DFT results

GaZn$_2$AgO$_4$ in P2/m, no. 10 by GGA-PBEsol -> orientationally averaged effective hole mass (harmonic average) 0.594 mₑ
ordered Ge$_{1.5}$Si$_{1.5}$N$_4$ in C2, no. 5, uniaxial strain ∥ [100]: +1%, transverse dimensions constant by PBEsol+D3(BJ) (remark: doubtful) -> orientationally averaged effective hole mass (harmonic average) 1.408 mₑ
ordered Cd$_{0.5}$Hg$_{0.5}$InAlO$_4$ in Pm, no. 6 by SCAN (remark: doubtful) -> orientationally averaged effective hole mass (harmonic average) 2.536 mₑ
21R-SiC in R3m, no. 160, under biaxial strain of -0.8% in the (0001) plane by vdW-DF-C09 -> orientationally averaged effective hole mass (harmonic average) 0.734 mₑ; vs measured: unstrained SiC (α, P63mc): hole mass = 1 m_e (weighted average)